First-principles data

(001)-oriented PtNi7Si8 surface (P-1), Ni3PtSi4 termination above Ni4Si4 / r2SCAN / perpendicular relaxation of the outermost nickel atoms away from the slab's central plane: -0.25 Å / perpendicular relaxation of the outermost platinum atoms away from the slab's central plane: -0.04 Å
(100)-oriented In5AuTe8 surface (C2), InTe2 termination above Te / r2SCAN+rVV10 / perpendicular relaxation of the outermost tellurium atoms away from the slab's central plane: -0.03 Å / perpendicular relaxation of the outermost indium atoms away from the slab's central plane: 0.65 Å
Ca2ZrSi4O12 (P21/m), (100) surface, ending in Ca over 4 O, 4 Si, 2 O, O, O, 4 O and Ca2Zr2 / r2SCAN / perpendicular relaxation of the outermost calcium atoms away from the slab's central plane: 0.09 Å
(0001)-oriented dolomite-type MgSnB2O6 surface, a half-occupied layer of Mg termination above BO3 / r2SCAN / perpendicular relaxation of the outermost magnesium atoms away from the slab's central plane: -0.63 Å
(100)-oriented β-PbO2 surface, O termination above Pb / r2SCAN / perpendicular relaxation of the outermost oxygen atoms away from the slab's central plane: 0.13 Å
(041)-oriented Mg3SrSi3 surface (Cmcm), Sr termination above Mg / r2SCAN / perpendicular relaxation of the outermost strontium atoms away from the slab's central plane: -0.29 Å
(010)-oriented AuPt2IrBa8 surface (Cmmm), Ba termination above Ba and Ba4IrPt2Au / r2SCAN / perpendicular relaxation of the outermost barium atoms away from the slab's central plane: -0.20 Å
(100)-oriented Nb8Cu2O21 surface (C2/m), Nb termination above 2 O / r2SCAN / perpendicular relaxation of the outermost niobium atoms away from the slab's central plane: 0.05 Å
(010)-oriented MoCuF6 surface (P-1), F termination above F and F / r2SCAN+U / perpendicular relaxation of the outermost fluorine atoms away from the slab's central plane: -0.02 Å
(0001)-oriented hexagonal La2O3 surface (P-3m1), O termination above La / r2SCAN / perpendicular relaxation of the outermost oxygen atoms away from the slab's central plane: -0.06 Å
(103)-oriented ThCr2Si2-type Co2LaP2 surface, Co termination above P / r2SCAN / perpendicular relaxation of the outermost cobalt atoms away from the slab's central plane: -0.29 Å
(010)-oriented CuLaTeS surface (P21/c), S termination above Cu / r2SCAN / perpendicular relaxation of the outermost sulfur atoms away from the slab's central plane: -0.16 Å
MnCuSb (F-43m), (110) surface, ending in MnCuSb over MnCuSb / r2SCAN / perpendicular relaxation of the outermost copper atoms away from the slab's central plane: -0.12 Å / perpendicular relaxation of the outermost antimony atoms away from the slab's central plane: 0.12 Å / perpendicular relaxation of the outermost manganese atoms away from the slab's central plane: -0.16 Å
(10-1)-oriented InLaBa2Se4 surface (P2/m), a half-occupied layer of BaIn termination above Se / r2SCAN+rVV10 / perpendicular relaxation of the outermost barium atoms away from the slab's central plane: 0.27 Å / perpendicular relaxation of the outermost indium atoms away from the slab's central plane: -0.37 Å
Ba2Y2O5 (C2/m), (001) surface, ending in half a plane of O over Ba / r2SCAN / perpendicular relaxation of the outermost oxygen atoms away from the slab's central plane: -0.24 Å
(11-20)-oriented ordered Cd0.2Zn0.8S surface (P3m1), CdZn4S5 termination above CdZn4S5 / r2SCAN / perpendicular relaxation of the outermost cadmium atoms away from the slab's central plane: -0.07 Å
(001)-oriented ZrYSb surface (I4/mmm), Y termination above Sb / r2SCAN+rVV10 / perpendicular relaxation of the outermost yttrium atoms away from the slab's central plane: -0.18 Å
Cd2TeS (I-42d), (102) surface, ending in Cd over Cd2Te2S2 / r2SCAN+rVV10 / perpendicular relaxation of the outermost cadmium atoms away from the slab's central plane: -0.57 Å
Ca4SiN4 (P21/c), (100) surface, ending in Ca over N / r2SCAN / perpendicular relaxation of the outermost calcium atoms away from the slab's central plane: 0.01 Å
(001)-oriented Ir2BaP2 surface (I4/mmm), a half-occupied layer of Ba termination above P / r2SCAN / perpendicular relaxation of the outermost barium atoms away from the slab's central plane: -0.38 Å
(110)-oriented Au4Cr surface (I4/m), Au termination above Au and Cr / r2SCAN / perpendicular relaxation of the outermost gold atoms away from the slab's central plane: -0.16 Å
La3B2N4 (Immm), (011) surface, ending in half a plane of La over N / r2SCAN / perpendicular relaxation of the outermost lanthanum atoms away from the slab's central plane: -0.17 Å
InTe (Fm-3m), (111) surface, ending in half a plane of In over Te / r2SCAN+rVV10 / perpendicular relaxation of the outermost indium atoms away from the slab's central plane: -0.04 Å
(001)-oriented SnIn2MgAs4 surface (I-42m), a half-occupied layer of In termination above 2 As / r2SCAN+rVV10 / perpendicular relaxation of the outermost indium atoms away from the slab's central plane: -1.23 Å